Simulation summary

| Formula | Symmetry | Method | Remark | E_f [eV/atom] |
|---|---|---|---|---|
| Zr₃IrCoNiAl₃ | P-6 | DFT (LDA) | doubtful: it includes the strain energy of another functional's geometry | -0.75 |
| HfPtS₄ | C2/m | vdW-DF-cx | - | -1.18 |
| SrB₂PbSe₆ | R-3 | DFT-PBEsol | - | -0.37 |
| SrMg2Au2Al2 | R-3m | PET-MAD-S 1.6 (machine-learned potential) | - | -0.50 |